orthorhombic ZnScHo [Pnma] | PBEsol | density 6.89 g/cm³ | states at Fermi level 0.56 per eV per atom
rhombohedral Au₃K₂RbP₂ [R-3m] | r²SCAN+rVV10 | density 6.42 g/cm³ | energy above competing phases -13 meV/atom | cohesive energy 3.21 eV/atom
Ni3Ga2Al [P212121] | r2SCAN | density 7.82 g/cm³ | energy above competing phases 18 meV/atom | cohesive energy 4.34 eV/atom | states at Fermi level 0.32 per eV per atom
tetragonal Au₂AgGe₂Si₃P₆ [I-42m] | r2SCAN | density 5.78 g/cm³ | energy above competing phases 18 meV/atom | cohesive energy 3.86 eV/atom
tetragonal Zn₂Sb₃As [P4₁] | r2SCAN | density 5.42 g/cm³ | energy above competing phases 20 meV/atom | cohesive energy 2.35 eV/atom
trigonal Ni₂CoHf₂MgSb₂As [P3m1] | r2SCAN | density 9.13 g/cm³ | energy above competing phases 40 meV/atom | cohesive energy 4.71 eV/atom
trigonal Hg₅SeS₄ [P3m1] | r²SCAN+rVV10 | density 7.65 g/cm³ | energy above competing phases 45 meV/atom | cohesive energy 2.07 eV/atom | states at Fermi level 0.01 per eV per atom
tetragonal ErCl₃ [I4/m] | r²SCAN+rVV10 | density 3.50 g/cm³; vs measured: ErCl3 (monoclinic, C2/m): density = 3.77 g/cm³ (298 K, X-ray density)
hexagonal antiperovskite BiBa₃N | r2SCAN | density 6.13 g/cm³ | energy above competing phases -136 meV/atom | cohesive energy 3.68 eV/atom
orthorhombic Pd₁₂P₂H₅ [Pmm2] | r2SCAN | density 10.01 g/cm³ | energy above competing phases 25 meV/atom | states at Fermi level 0.31 per eV per atom
rocksalt YAs [Fm-3m], nonmagnetic calculation | r2SCAN | density 5.51 g/cm³ | cohesive energy 5.32 eV/atom | states at Fermi level 0.075 per eV per atom; vs measured: YAs (Fm-3m): density = 5.59 g/cm³ (298 K), cohesive energy = 1043 kJ/mol, or 5.405 eV per atom (heats of formation)
hexagonal Pb₂BaF₆ [P-62m] | r²SCAN+rVV10 | density 7.63 g/cm³ | energy above competing phases 21 meV/atom | cohesive energy 4.62 eV/atom